DFT results

Within PBEsol, orthorhombic HfSiTa [Ima2] is found to have a lowest optical-branch frequency at the BZ center (negative for an imaginary mode) of 109.8 cm-1.
tetragonal GePbTe4 [I422] (ε_biax = -0.5% in the (001) plane) was studied in PBEsol, where its mean density of states in a window of roughly ±0.2 eV centred on EF equals 0.231 states/eV per atom.
orthorhombic CoIrSi2 [Pmn21] (fixed IrPdSi2 cell) was studied in SCAN, where its mean density of states in a window of roughly ±0.2 eV centred on EF equals 0.745 states/eV per atom.
Within PBEsol, Cd4SnSiO8 [F-43m] is found to have a formation enthalpy of -1.51 eV per atom.
tetragonal AlHfNaO4 [I-4] (fixed NaAlVO4 cell) was studied in HSEsol, where its calculated smallest valence-to-conduction band gap at the same k-point equals 6.275 eV.
Within r2SCAN0, Al4AsP3 [Amm2] is found to have a calculated E_gap of 2.90 eV.
Fr4ZnP2 [R-3m] was studied in PET-MAD-S 1.6+D3(BJ) (machine-learned potential) (remark: without LO-TO splitting), where its ω_max(Γ) equals 413 cm-1.
monoclinic As2Bi6La3Sb [C2/m] was studied in PBEsol, where its density equals 9.643 g/cm^3, its nearest-neighbor distance averaged over all atoms equals 3.224 Å, its lattice parameter a equals 12.26 Å, its unit-cell edge length b equals 6.575 Å, its lattice constant c equals 8.349 Å and its cell angle beta (conventional cell) equals 96.17 degrees.